First-principles data

## methyl-functionalized amorphous SiO₂ (model of SiOCH) with 2.8 Si-CH₃/nm² and 1.4 OH/nm², reaction O-H* + HfI4 → O-HfI3* + HI, 1.45 nm² cell, gas at 10 Pa
transition-state theory on optB88-vdW//r2SCAN+rVV10 results
remark: r2SCAN+rVV10 missed its lab check on sticking probabilities; one patch of a glass that a learned potential made; the slab may have a lower form
Arrhenius activation energy of the reaction from the adsorbed state at 250 °C: 0.32 eV
base-10 logarithm of the unimolecular rate constant from the adsorbed state in s⁻¹ at 250 °C: 9.5
log10(k_rev/s⁻¹) at 250 °C: 7.1
base-10 logarithm of the reactive sticking coefficient, 250 °C: -0.1

## bare (100) face of TiN, reaction [C4H9O3P]H* + MoF6 → [C4H9O3P]MoF5* + HF at a full inhibitor layer of butylphosphonic acid (bound by BuPO3H2 → PC4H10O3* + ½ H2; 5.6 per nm²), less one molecule per cell,, 1.78 nm² cell, gas at 10 Pa
transition-state theory on rev-vdW-DF2//r2SCAN+rVV10 results
remark: not checked against measurements; from a constrained structure, not a true saddle; the adsorbed precursor is ionized, so this holds only at about one per cell; the top may be a constrained point on the way into the layer; with estimated vibrations
Arrhenius activation energy of the reaction from the adsorbed state at 400 °C: 0.34 eV
base-10 logarithm of the unimolecular rate constant from the adsorbed state in s⁻¹ at 400 °C: 9.6

## Ru (0001), bare, reaction Hf(NMe2)4 → C8H23HfN4* + H* (by C-H scission; Hf(NMe2)4 = tetrakis(dimethylamido)hafnium) at a full inhibitor layer of 1-hexyne (bound by BuCCH → C6H9* + ½ H2; 6.3 per nm²), 1.57 nm² cell, gas at 10 Pa
transition-state theory on r2SCAN+rVV10 results
remark: not checked against measurements; a surface atom is drawn up, over an unknown barrier; from a constrained structure, not a true saddle; with estimated vibrations
Arrhenius activation energy of the reaction from the adsorbed state at 250 °C: 6.30 eV
log10 of the pre-exponential factor for the reaction from the adsorbed state in s⁻¹ at 250 °C: 8.6
base-10 logarithm of the unimolecular rate constant from the adsorbed state in s⁻¹ at 250 °C: -52.1
base-10 logarithm of the reactive sticking coefficient, 250 °C: -66.1

## W (110), bare, reaction HfCp(OMe)3 → C8H13HfO3* + H* (by C-H scission; HfCp(OMe)3 = (cyclopentadienyl)trimethoxohafnium) at a full inhibitor layer of bis(dimethylamino)dimethylsilane (bound by SiMe2(NMe2)2 → SiC4H12N* + C2H6N*; 1.3 per nm²), 1.48 nm² cell, gas at 10 Pa
transition-state theory on r2SCAN+rVV10 results
remark: not checked against measurements; with estimated vibrations
Arrhenius activation energy of the reaction from the adsorbed state at 250 °C: 1.11 eV
log10 of the pre-exponential factor for the reaction from the adsorbed state in s⁻¹ at 250 °C: 7.1
base-10 logarithm of the unimolecular rate constant from the adsorbed state in s⁻¹ at 250 °C: -3.6
log10(k_rev/s⁻¹) at 250 °C: 5.0
base-10 logarithm of the reactive sticking coefficient, 250 °C: -16.7